Calculated properties

When the N_O–N_O center in alpha-aluminum(III) oxide (charge -1, spin 1/2, about C1 symmetry, nucleus: Al with 5 O at 1.87 to 2.01 Å and 1 N at 1.98 Å, 1.98 Å from the atom with the most spin) is calculated with r²SCAN on HSE06 geometries (remark: the sign means little, as η is near 1), the quadrupole coupling constant C_Q(²⁷Al) is -3.65 MHz.